Task: estimate the transition-state theory on r2SCAN+rVV10 (no better than guessing on published processes) result for the initial uptake of Mo(C6H6)2 with no inhibitor on pristine Mo(110) compared to a-SiO<sub>2</sub> with a surface OH density of 4.1 per nm² (precursor at 10 Pa) (remark: this method missed its lab check on sticking probabilities; first steps on ideal surfaces, not a film's selectivity; one patch of a glass that a learned potential made; the limits are for a further step that takes 1 s or no time; the slab has a lower form; this approach missed its lab check on selectivity; uptake on Mo(110) may be too high; uptake on SiO2 may be too low).
Answer: lower limit of log10 of the uptake-rate ratio Mo(110)/SiO<sub>2</sub> at 150 °C 4.4, lower limit of log10 of the uptake-rate ratio Mo(110)/SiO<sub>2</sub> at 250 °C 4.4, lower limit of log10 of the uptake-rate ratio Mo(110)/SiO<sub>2</sub> at 350 °C 4.4, upper estimate of log10 of the uptake rate on Mo(110) relative to SiO<sub>2</sub> at 150 °C 7.3, upper estimate of log10 of the uptake rate on Mo(110) relative to SiO<sub>2</sub> at 250 °C 9.4 and upper estimate of log10 of the uptake rate on Mo(110) relative to SiO<sub>2</sub> at 350 °C 10.7